Calculated properties

When the reaction O-H* + MoCl5 → O-MoCl4* + HCl at a full inhibitor layer of (dimethylamino)trimethylsilane (bound by SiMe3(NMe2) + H* → SiC3H9* + C2H7N; 3.0 per nm²) on hydroxylated m-ZrO2(-111) with 4.5 bridging OH/nm² (1.33 nm² cell, gas at 10 Pa) is calculated with transition-state theory on optB88-vdW//r²SCAN+rVV10 (remark: not checked against measurements; from a constrained structure, not a true saddle; with estimated vibrations), the log10 of the first-order rate constant for reaction of the adsorbed species, in s⁻¹, at 400 °C is -6.5.
When the reaction O-H* + WF6 → O-WF5* + HF at a full inhibitor layer of acetic acid (bound by AcOH + OH* → C2H3O2* + H2O; 3.4 per nm²) on amorphous SiO2 with 4.1 OH per nm² (1.45 nm² cell, gas at 10 Pa) is calculated with transition-state theory on HSE06-D3(BJ)//r²SCAN+rVV10 (remark: not checked against measurements; one patch of a glass that a learned potential made; the slab has a lower form; with estimated vibrations), the log10 of the first-order rate constant for reaction of the adsorbed species, in s⁻¹, at 400 °C is -4.7.
We ran transition-state theory on optB88-vdW//r²SCAN+rVV10 on the reaction HfCp(NMe2)3 → Hf(C5H5)(NMe2)2* + NMe2* (HfCp(NMe2)3 = (cyclopentadienyl)tris(dimethylamido)hafnium) at a full inhibitor layer of butanethiol (bound by BuSH → C4H9S* + ½ H2; 5.7 per nm²), less one molecule per cell, on clean Ru(0001) surface (1.57 nm² cell, gas at 10 Pa) (remark: not checked against measurements; from a constrained structure, not a true saddle; with estimated vibrations) and found that its log10 of the first-order rate constant for reaction of the adsorbed species, in s⁻¹, at 250 °C is -40.2.
When the reaction O-H* + Hf(NMe2)4 → O-Hf(NMe2)3* + HNMe2 (Hf(NMe2)4 = tetrakis(dimethylamido)hafnium) at a full inhibitor layer of aniline (bound by aniline + OH* → C6H6N* + H2O; 4.3 per nm²) on amorphous InGaZnO4 with 6.9 OH per nm² (1.16 nm² cell, gas at 10 Pa) is calculated with transition-state theory on rev-vdW-DF2//r²SCAN+rVV10 (remark: not checked against measurements; a higher saddle may lie on the way; may be too low, as electrons probably enter the slab's coarsely sampled conduction band; one patch of a glass that a learned potential made; the slab has a lower form; with estimated vibrations), the log10 of the first-order rate constant for reaction of the adsorbed species, in s⁻¹, at 250 °C is -26.3.
We ran transition-state theory on ωB97M-V//r²SCAN+rVV10 on the reaction iPrOH → OiPr* + H* (by O-H scission; iPrOH = isopropanol) on a-HfO2 with an OH site density of 6.7 sites/nm² (1.19 nm² cell, gas at 10 Pa) (remark: r2SCAN+rVV10 missed its lab check on sticking probabilities; one patch of a glass that a learned potential made; with estimated vibrations) and found that its log10 of the first-order rate constant for reaction of the adsorbed species, in s⁻¹, at 250 °C is 7.0.
When the reaction MoOF4 → MoOF3* + F* (opening one of the surface's Si-N bonds) on amorphous Si3N4, surface groups: 4.3 NH2/nm² + 4.3 NH/nm² (1.16 nm² cell, gas at 10 Pa) is calculated with transition-state theory on HSE06-D3(BJ)//r²SCAN+rVV10 (remark: r2SCAN+rVV10 missed its lab check on sticking probabilities; an electron probably moves on adsorption; its edge-sharing tetrahedra may be unusually reactive; one patch of a glass that a learned potential made; the slab has a lower form), the log10 of the first-order rate constant for reaction of the adsorbed species, in s⁻¹, at 250 °C is 5.2.
We ran transition-state theory on HSE06-D3(BJ)//r²SCAN+rVV10 on the reaction O-H* + MoCl5 → O-MoCl4* + HCl at a full inhibitor layer of aniline (bound by aniline + OH* → C6H6N* + H2O; 2.7 per nm²), less one molecule per cell, on a-TiO2 with an OH site density of 4.1 sites/nm² (1.46 nm² cell, gas at 10 Pa) (remark: not checked against measurements; from a constrained structure, not a true saddle; one patch of a glass that a learned potential made; the products lie above the transition state; with estimated vibrations) and found that its log10 of the first-order rate constant for reaction of the adsorbed species, in s⁻¹, at 400 °C is 9.8.
When the reaction RuCpEt(CO)2 → Ru(C5H5)Et(CO)* + CO (RuCpEt(CO)2 = dicarbonyl(cyclopentadienyl)(ethyl)ruthenium) on silicon (100) surface, 2×1 dimer reconstruction, with one hydrogen atom on each dimer atom (1.18 nm² cell, gas at 10 Pa) is calculated with transition-state theory on HSE06-D3(BJ)//r²SCAN+rVV10 (remark: r2SCAN+rVV10 missed its lab check on sticking probabilities; a lower path may exist; with estimated vibrations), the log10 of the first-order rate constant for reaction of the adsorbed species, in s⁻¹, at 250 °C is -9.8.